DFT results

rVV10 gives a nanosheet of LaH2I (R-3m) (2 ML) an ionization energy of 6.24 eV. rev-vdW-DF2 gives a sheet of LaHCl2 (R3m) (2 layers) an ionization energy of 7.69 eV. HSEsol gives a (010)-oriented GeO2 surface (Pna21) (7.2-Å-thick slab) an ionization energy of 9.18 eV. PBEsol+D3 predicts that a (0001)-oriented Sn surface (P63/mmc) (3.8 Å layer with hydrogen surface passivation) has an ionization energy of 4.80 eV. r2SCAN meta-GGA gives a (010)-oriented In5P2As2Sb surface (Cm) (8.6-Å-thick slab) an ionization energy of 5.17 eV. rev-vdW-DF2 predicts that a (100)-oriented barite-type KBF4 surface (4.3-Å-thick slab) has an ionization energy of 8.94 eV. DFT-LDA gives a (100)-oriented In5P2AsSb2 surface (Imm2) (8.7-Å-thick slab) an ionization energy of 5.02 eV. HISS gives a (11-20)-oriented CdZn4S2Se3 surface (R3m) (7.9-Å-thick slab) an ionization energy of 6.82 eV. DFT (PBEsol) predicts that a (11-20)-oriented InB2P2As surface (P3m1) (5.2-Å-thick slab) has an ionization energy of 4.40 eV. HISS predicts that a (11-20)-oriented Hg2Zn2S3Te surface (P3m1) (10.1-Å-thick slab) has an ionization energy of 5.68 eV. PBEsol+D3(BJ) predicts that the (100) surface of KP (P212121) (15.0 Å film) has an ionization energy of 2.48 eV. HLE16 gives a nanosheet of ZnPSeS2 an ionization energy of 7.65 eV. DFT-LDA gives the (100) surface of YSc2Sb3 (I4/mmm) (4.2 Å film) an ionization energy of 4.52 eV. OFR2 predicts that a (110)-oriented film of Tl5BiTe4 (approximately 9 Å thick, indexed in the ordered unit cell, with In on the outermost Tl sites) has an ionization energy of 4.45 eV. HSE06 hybrid DFT gives a (010)-oriented NaAgN2O4 surface (Fdd2) (8.3-Å-thick slab) an ionization energy of 7.28 eV. HSE06 hybrid DFT gives a (001)-oriented LaAs2 surface (P21/c) (15.2-Å-thick slab) an ionization energy of 3.77 eV.